Calculated properties

| Compound | Symmetry | Case | Functional | Remark | Result |
|---|---|---|---|---|---|
| MgRuCoSi(110) | No. 216 | 10.3 Å film | HISS | - | density of states within about 0.2 eV of the Fermi energy 0.312 states/eV per atom |
| BaMg₅Ga₂ | No. 71 | - | HSE06 | - | density of states within about 0.2 eV of the Fermi energy 0.358 states/eV per atom |
| CaZr₅N₆ | - | (010) thin film, about 15 Å thick ({110} on the underlying cubic axes) | MS-B86bl | - | density of states within about 0.2 eV of the Fermi energy 0.300 states/eV per atom |
| FeCoNi(001) | No. 62 | 14.9 Å film | optPBE-vdW | - | density of states within about 0.2 eV of the Fermi energy 1.024 states/eV per atom; spin polarisation of the electronic states near the Fermi level -65.23 %; max. atomic spin moment ms 2.889 μ_B |
| Co6BSn2 | Fm-3m | (111) surface, 12.9 Å film | r2SCAN | doubtful | density of states within about 0.2 eV of the Fermi energy 0.439 states/eV per atom; spin polarisation of the electronic states near the Fermi level -24.41 %; max. atomic spin moment ms 1.673 μ_B |
| NiSnSb(0001) | No. 166 | 7.0 Å film | r²SCAN+rVV10 | - | density of states within about 0.2 eV of the Fermi energy 0.646 states/eV per atom |
| K2BF6 | Cm | (010) surface, 7.8 Å film | PBEsol | - | density of states within about 0.2 eV of the Fermi energy 0.614 states/eV per atom |
| Mg₂CuNiGe₂ | - | (010) thin film, about 12 Å thick ({001} on the underlying tetragonal axes), with Zn for the outermost Mg | HSE06 | - | density of states within about 0.2 eV of the Fermi energy 0.363 states/eV per atom |
| Ca₆Mg₂O(111) | No. 225 | 17.5 Å film | mBEEF | - | density of states within about 0.2 eV of the Fermi energy 0.747 states/eV per atom |
| Re3Ru | Imm2 | - | PBEsol | - | density of states within about 0.2 eV of the Fermi energy 0.707 states/eV per atom; Fermi velocity averaged over the Fermi surface 5.029 10⁵ m/s |
| YRhPdIn(110) | No. 216 | 4.7 Å film | r2SCAN | - | density of states within about 0.2 eV of the Fermi energy 0.465 states/eV per atom |
| ScPtNiGa | No. 186 | - | r²SCAN+rVV10 | - | density of states within about 0.2 eV of the Fermi energy 0.635 states/eV per atom |
| VMoC | P3m1 | - | PBEsol | - | density of states within about 0.2 eV of the Fermi energy 0.474 states/eV per atom; Fermi velocity averaged over the Fermi surface 4.733 10⁵ m/s |
| La₄Zn₂O(001) | No. 139 | 7.3 Å film | HSE06 | - | density of states within about 0.2 eV of the Fermi energy 0.741 states/eV per atom |
| CaZn₂AlSi(100) | No. 119 | 10.0 Å film | TASK | - | density of states within about 0.2 eV of the Fermi energy 0.264 states/eV per atom |
| ScPd₂In₂(0001) | No. 164 | 10.9 Å film | PBEsol | - | density of states within about 0.2 eV of the Fermi energy 0.337 states/eV per atom |